Calculated properties

According to LAK on r²SCAN geometries, a Ga atom (bonded to 4 O; 3.67 Å from the defect) at an O vacancy holding one H (charge +1; as H on metal; the missing O was bonded to 3 In and 1 Zn; nearest metals In at 1.8 Å, In at 2.5 Å, In at 2.8 Å, In at 2.9 Å and Zn at 3.0 Å) in a-InGaZnO₄ (low density, 5.53 g/cc) (remark: such values missed their lab check; a learned potential made the glass) has a C_Q (e²qQ/h) of ⁷¹Ga of -14.3 MHz. At the ωB97M-V//r²SCAN+rVV10 level, the etch step (*O)2SiF2 + HF(g) → (*O)SiF3 + *OH (HF breaking the Si-O back bond; once the site has reacted with 1 HF) on amorphous SiO2 with 4.1 OH per nm² (at a site where one Si atom starts bonded to F at 1.57, F at 1.57, O at 1.61, O at 1.61 Å, 1.45 nm² cell) (remark: r2SCAN+rVV10 missed its lab check on barriers; one patch of a glass that a learned potential made; one site of one small amorphous model; the surface is metastable, as it has a lower form) shows a reaction barrier with respect to the adsorbed reactant of 1.51 eV, an apparent activation barrier relative to the separated reactants of 0.85 eV and a reverse reaction barrier of 1.38 eV. According to transition-state theory on rev-vdW-DF2//r²SCAN+rVV10, the reaction Hf(NEtMe)4 → Hf(NEtMe)3* + NEtMe* (Hf(NEtMe)4 = tetrakis(ethylmethylamido)hafnium) on Ru(0001) surface covered by a quarter monolayer of oxygen on hcp sites in a (2×2) pattern (cell footprint 1.01 nm², gas pressure set to 10 Pa) (remark: this method missed its lab check on sticking probabilities; crowded by its periodic images) has a log10 k_fwd (k_fwd in s⁻¹, adsorbed reactant) at 250 °C of 11.5.